DFT results

[PBE+D3(BJ)] MoNbS4 (space group P-6m2, hexagonal), neutral S vacancy (V_S) (next to 3 Nb), 24-atom host supercell: D(E) averaged from about 0.4 eV below to about 0.4 eV above E_F = 0.273 states/eV per atom
[PBEsol] Th2SiGeO8 (space group I-4m2, tetragonal), neutral Si vacancy (V_Si), 48-atom host supercell: total spin magnetic moment of the cell = 4 Bohr magnetons, highest spin moment of any atom = 0.779 Bohr magnetons